Simulation summary

When monoclinic Cu1 In1 Te3 Ti1 in P2<sub>1</sub>/m is calculated with r²SCAN+rVV10, the perceptual lightness L* is 74, the a* (CIELAB colour) is 2, the CIELAB b* is 5 and the metric chroma C*<sub>ab</sub> is 5. When Nb5Mo4Rh in P4/mmm is calculated with r2SCAN, the C<sub>abs</sub>/V of a small sphere in water (400–700 nm) is 11 μm²/μm³ and the C<sub>abs</sub>/V of a small sphere in water (700–1350 nm) is 2.9 μm²/μm³. When monoclinic As2 Hf1 Ir2 Ti1 in Pm is calculated with r2SCAN, the number of 4s electrons per arsenic atom in filled states is 1.6, the VBM-referenced center of mass of the occupied As 4s partial DOS is -11.84 eV, the number of 4p electrons per arsenic atom in filled states is 3.7 and the VBM-referenced center of mass of the occupied As 4p partial DOS is -4.08 eV. We ran HSE06 on orthorhombic C1 K3 Ni1 O7 P1 in Pmmn and found that its maximum magnitude of the atomic-sphere moment μ(Ni) is 1.74 Bohr magnetons. We ran r2SCAN on Sr2IrPd3Sn4 in P-4m2 (remark: metallic, and in good metals electrons carry most of the heat) and found that its K/G is 3.74, its speed of longitudinal sound waves is 3.69 km s⁻¹, its transverse elastic wave velocity v<sub>t</sub> is 1.64 km s⁻¹, its average elastic wave velocity v<sub>m</sub> is 1.85 km s⁻¹, its Debye temperature T<sub>D</sub> is 194 K and its minimum lattice thermal conductivity is 0.48 W/m-K. We ran r2SCAN on YAu4 in I4/m and found that its ⟨ε<sub>2</sub>^inter⟩ (800–2500 nm) is 29. When trigonal Bi2 Cl6 Cs3 I3 in P-3m1 is calculated with r²SCAN+rVV10, the ΔH<sub>f</sub> is -1.5 eV atom⁻¹. We ran r2SCAN on hexagonal As4 Ca1 Ni6 in P-6m2 and found that its ε<sub>1</sub> at 633 nm is 0.18 and its imaginary part of the relative permittivity at 633 nm is 14. When monoclinic B2 F4 in P2<sub>1</sub>/c is calculated with r²SCAN+rVV10, the effective mass of electrons is 2.40 m_e. When Ca2MgScS4 in P2/m is calculated with r2SCAN, the magnitude of C<sub>Q</sub>(Sc) is 3.36 MHz and the Sc NQR frequency ν<sub>NQR</sub> (highest line) is 0.699 MHz. When monoclinic Ge2 Ho2 Os1 in C2/m is calculated with r2SCAN, the 46 component of the elastic stiffness tensor in Voigt notation is -1.0 GPa. We ran r²SCAN+rVV10 on CsNaIn2I4 in P2/m and found that its V<sub>zz</sub> at the Cs nucleus is -3.27 ×10²¹ V/m², its asymmetry parameter of the electric field gradient at Cs is 0.39, its magnitude of C<sub>Q</sub>(Cs) is 0.271 MHz, its Cs NQR frequency ν<sub>NQR</sub> (highest line) is 0.057 MHz, its V<sub>zz</sub> at the Na nucleus is -0.145 ×10²¹ V/m² and its asymmetry parameter of the electric field gradient at Na is 0.65.